According to r2SCAN+U, magnesium ferrite in C2/m has an electron effective mass at 5° from the c axis of 5.8 mₑ, an effective electron mass at 5° to the a* axis of 22 mₑ and an electron effective mass along b of 43 mₑ. At the r2SCAN+rVV10 level, In₃MgNa₃Cl₈ in R3̄m shows an ab-plane effective electron mass of 0.58 mₑ and a me*[001] of 0.79 mₑ. According to r2SCAN+rVV10, LiScPo2 in P-3m1 has an ab-plane effective electron mass of 0.52 mₑ and a me*[001] of 1.7 mₑ. At the r2SCAN level, rubidium indium molybdate in P3̄m1 shows an ab-plane effective electron mass of 3.2 mₑ and a me*[001] of 46 mₑ. At the r2SCAN+rVV10 level, Sr2BiAlTe5 in Cmc21 shows an effective mass of electrons along the crystallographic a axis of 0.15 mₑ, a me*[001] of 0.62 mₑ and an electron effective mass along b of 1.4 mₑ. According to r2SCAN+rVV10, TlGeAsO₄ in P2₁/m has an effective mass of electrons along the crystallographic a axis of 0.51 mₑ, a conduction-band effective mass normal to the (001) plane of 0.70 mₑ and an electron effective mass along b of 0.81 mₑ. At the r2SCAN level, Tb₂LiRbS₄ in Cmcm shows an effective mass of electrons along the crystallographic a axis of 0.29 mₑ, an electron effective mass along b of 0.79 mₑ and a me*[001] of 1.8 mₑ. At the r2SCAN+rVV10 level, CaSr₂As₂ in Ibam shows an effective mass of electrons along the crystallographic a axis of 0.21 mₑ, a me*[001] of 0.22 mₑ and an electron effective mass along b of 0.38 mₑ. At the r2SCAN+U level, MoHg₃Se₂F₆ in P1̄ shows a conduction-band effective mass at 7° to the b direction of 0.52 mₑ, a conduction-band effective mass normal to the (001) plane of 0.65 mₑ and an electron effective mass me* at 7° from a of 1.0 mₑ. At the r2SCAN+U level, FeCu₂F₉ in P3̄m1 shows an ab-plane effective electron mass of 1.4 mₑ and a me*[001] of 40 mₑ. At the r2SCAN+U+rVV10 level, MnC₅O₅I in Cmcm shows an effective mass of electrons along the crystallographic a axis of 2.1 mₑ, a me*[001] of 2.5 mₑ and an electron effective mass along b of 3.7 mₑ. At the r2SCAN level, HfSr₃Ge₂O₉ in P3̄m1 shows an ab-plane effective electron mass of 0.30 mₑ and a me*[001] of 0.45 mₑ.